Calculated properties

β-Si3N4(0001) with 6.0 OH and 6.0 NH per nm², etch step (*N)2(*NH)Si(OH) + HF(g) + NH3(g) → (*N)(*NH)SiF(OH) + *NH + NH3(g) (HF breaking the Si-N back bond (to *N), with NH3 as the proton's relay), 1.50 nm² cell
functional: r2SCAN+rVV10
remark: not checked against measurements; a proton is already shared or passed in the adsorbed state; the surface is metastable, as it has a lower form
E(slab with both reactants co-adsorbed) − E(slab) − ΣE(isolated molecules): -1.58 eV

α-cristobalite SiO₂(101) surface with a single-silanol density of 4.9 nm⁻², reaction O-Sb(NMe2)2* + H2O + H2O → O-Sb(NMe2)(OH)* + HNMe2 + H2O (co-reactant's ligand exchange; following O-H* + Sb(NMe2)3 → O-Sb(NMe2)2* + HNMe2; the grafted Sb is bonded to one O of the surface), surface cell area 1.63 nm²
functional: rev-vdW-DF2//r2SCAN+rVV10
remark: not checked against measurements
coadsorption energy E_co-ads of both molecules before they react, negative if bound: -1.10 eV
net reaction energy including product desorption, from separated reactants to separated products: -0.17 eV
reaction energy for the lowest-energy site found, between separated reactants and separated products: -0.29 eV
product-complex energy relative to the separated reactants (products adsorbed, not yet desorbed): -1.08 eV
E(both gaseous products desorbed) − E(both adsorbed): 0.91 eV